First-principles data

Crystal; System; Functional; Remark; log₁₀ of the equilibrium fractional surface coverage of the undissociated molecule at 250 °C, reactions excluded
bare W(110) slab; "HfCl4 adsorbed on a full inhibitor layer of butylamine (bound by BuNH2 → C4H10N* + ½ H2; 6.1 per nm²), 1.48 nm² cell, gas at 10 Pa"; transition-state theory on rev-vdW-DF2//r²SCAN+rVV10; "not checked against measurements; with estimated vibrations"; -10.6
bare Ru(0001) slab; "tricarbonyl(2,3-dimethylbutadiene)ruthenium adsorbed on a full inhibitor layer of bis(dimethylamino)dimethylsilane (bound by SiMe2(NMe2)2 → SiC6H17N2* + ½ H2; 1.9 per nm²), less one molecule per cell,, 1.57 nm² cell, gas at 10 Pa"; transition-state theory on r²SCAN+rVV10; "not checked against measurements; with estimated vibrations"; 0.0
a-SiO2 with an OH site density of 4.1 sites/nm²; "Mo(CO)6 adsorbed on a full inhibitor layer of CF3COOH (bound by CF3COOH + OH* → C2O2F3* + H2O; 3.4 per nm²), less one molecule per cell,, 1.45 nm² cell, gas at 10 Pa"; transition-state theory on optB88-vdW//r²SCAN+rVV10; "not checked against measurements; one patch of a glass that a learned potential made; the slab has a lower form; with estimated vibrations"; -5.5
a-Al2O3 with an OH site density of 7.2 sites/nm²; (ethylcyclopentadienyl)(pyrrolyl)ruthenium adsorbed, 1.11 nm² cell, gas at 10 Pa; transition-state theory on ωB97M-V//r²SCAN+rVV10; "not checked against measurements; one patch of a glass that a learned potential made; the slab has a lower form"; 0.0
amorphous HfO2 with 6.7 OH per nm²; "bis(cyclopentadienyl)dimethylhafnium adsorbed on a full inhibitor layer of butanethiol (bound by BuSH + OH* → C4H9S* + H2O; 3.3 per nm²), less one molecule per cell,, 1.19 nm² cell, gas at 10 Pa"; transition-state theory on rev-vdW-DF2//r²SCAN+rVV10; "not checked against measurements; one patch of a glass that a learned potential made; with estimated vibrations"; -7.6
β-phase Si3N4(0001) covered by 6.0 OH and 6.0 NH per nm²; bis(2,4-dimethylpentadienyl)ruthenium adsorbed, 1.50 nm² cell, gas at 10 Pa; transition-state theory on rev-vdW-DF2//r²SCAN+rVV10; "not checked against measurements; the slab has a lower form"; -7.4
bare Cu(111) slab; "(cyclopentadienyl)tris(dimethylamido)hafnium adsorbed on a full inhibitor layer of 1,2,4-triazole (bound by triazole → C2H2N3* + ½ H2; 5.4 per nm²), less one molecule per cell,, 1.48 nm² cell, gas at 10 Pa"; transition-state theory on rev-vdW-DF2//r²SCAN+rVV10; "not checked against measurements; the inhibitors move aside, over an unknown barrier; with estimated vibrations"; -4.1
bare TiN(100) surface; "tricarbonyl(cycloheptatriene)molybdenum adsorbed on a full inhibitor layer of acetic acid (bound by AcOH → C2H3O2* + ½ H2; 5.6 per nm²), 1.78 nm² cell, gas at 10 Pa"; transition-state theory on r²SCAN+rVV10; "not checked against measurements; with estimated vibrations"; -8.7